Simulation summary

1. monoclinic Sn2Si4C5Ge (Pm): r2SCAN cell length a 4.596 angstrom, b lattice parameter 3.184 angstrom, cell length c 10.86 angstrom, theoretical density 5.042 g/cc, mean NN distance 1.987 angstrom, β (conventional cell) 91.15 °
2. orthorhombic TiZrBa2O6 (Pmm2), at 2 gigapascals: PBE (remark: doubtful) harmonic mean of the directional hole effective masses 1.276 m₀